Simulation summary

Calculations on Au substituting for Ag in tetragonal PtAgCu6 in P4/mmm, No. 123 (1 in every 4 substituted) with r²SCAN yield a DOS within ~0.4 eV of EF of 0.266 states/eV per atom.
With optB86b-vdW, we obtain for Al substituting for B in tetragonal Fe2B in I4/mcm (1 in 8) a DOS within ~0.4 eV of EF of 0.852 states/eV per atom, a spin polarization around the Fermi energy of -21.25 % and a maximum atom-resolved spin moment of 1.999 μB.
With r²SCAN, we obtain for Al substituting for Zn in rhombohedral ZnBi2MnO6 in R3, No. 146 (1 in every 4 substituted) a total spin magnetic moment of the cell of 13 μB and a maximum atom-resolved spin moment of 3.393 μB.
Calculations on cubic TiIrCoSi in F-43m, No. 216 with r²SCAN (remark: not the ground state) yield an enthalpy of formation of -0.80 eV/atom.
Calculations on PtNi2B in Cmcm with PET-OMat-S (machine-learned potential) (remark: without LO-TO splitting) yield a highest-frequency Γ mode without LO–TO splitting of 552 cm-1.
Calculations on the (100) surface of Ti3Ta in Imm2 (8.4 Å film) with GGA-PBEsol yield a DOS within ~0.2 eV of EF of 1.534 states/eV per atom.
With OFR2, we obtain for HfZrV2C3N in P2/m (remark: doubtful: the cells may differ in a second way, such as a distortion that only some of them made, so their differences needn't come from the stated change) a DOS within ~0.4 eV of EF of 0.412 states/eV per atom.
With HSE, we obtain for rutile vanadium dioxide(110) (9.6 Å thick) (remark: doubtful: it includes the strain energy of another functional's geometry) a surface formation energy of 0.37 J/m².
Calculations on orthorhombic Ga3N2P(100) in Imm2, No. 44 (10.2 Å thick) with DFT-LDA yield an EA of 4.28 eV.
With AM05, we obtain for tetragonal Ta2NbAl9 in I4/mmm, No. 139 a DOS within ~0.4 eV of EF of 0.185 states/eV per atom.
Calculations on neutral Pt on the Ti site (14-fold site) in hexagonal Ti6PtSn2 in P-62m, No. 189 (periodic cell with 27 atoms) with GGA-PBEsol yield a DOS within ~0.4 eV of EF of 1.041 states/eV per atom.
Calculations on Ba substituting for Ca (next to 5 Ca, 8 Mg and 1 Sc) in Ca3Mg4Sc in P4/mmm (1 in 12) with DFT-LDA yield a DOS within ~0.4 eV of EF of 0.917 states/eV per atom.
With HSE, we obtain for rhombohedral V3Ru3Ga2(11-20) in R3m, No. 160 (4.2 Å thick) (remark: doubtful: it includes the strain energy of another functional's geometry) a surface formation energy of 2.34 J/m².
With PET-OMat-S (machine-learned potential), we obtain for CdZnGe2As4 in I-4 a second-order elastic constant C44 of 37.98 GPa, a Voigt-Reuss-Hill Poisson ratio ν_VRH of 0.273, a vL (polycrystal) of 4.243 km s⁻¹, an isotropic aggregate VS of 2.370 km s⁻¹ and an elastic Debye temperature θD of 268.8 K.
With r²SCAN, we obtain for orthorhombic Ta3Mn3Co3Al2Ga in Imm2, No. 44 an average distance from Al to its 8 nearest neighbors of 2.549 Å.
Calculations on F substituting for O (14-fold site) in orthorhombic La3SiN3O2 in Fmm2, No. 42 (1 in every 8 substituted) with DFT-LDA (remark: doubtful) yield a total spin magnetic moment of the cell of 0.002 μB and a maximum atom-resolved spin moment of 0.000 μB.